DFT results

nitrogen vacancy (V_N) in the vicinity of the HfO2/GaN(0001) interface, 4.1 Å inside GaN from its Ga-polar (0001) interface with HfO2 (interface 1), bonded to 4 Ga; HSE06 (remark: one site in one model; this method missed its lab check); isotropic Ga-69 hyperfine coupling of the atom with the most spin (charge state 0): 859.6 MHz
N vacancy plus O close to the interface between SiO2 and the (1-100) face of GaN, 0.5 Å deep in GaN, measured from interface 1; HSE06 (remark: one site in one model; this method missed its lab check); isotropic Ga-69 hyperfine coupling of the atom with the most spin (charge state 0): 3591.7 MHz
near-interface H_i at the In0.5Ga0.5As(110)/Al2O3 interface, 0.2 Å into the amorphous Al2O3 from interface 2, the lower (110) face of In0.5Ga0.5As against Al2O3, bonded to 1 As at charge +1, bonded to 1 Al + 1 Ga at charge -1; HSE06 (remark: one site in one model; the H stays a proton, with its electrons on the stack's own atoms; this method missed its lab check); isotropic Ga-69 hyperfine coupling of the atom with the most spin (charge state 0): 1471.7 MHz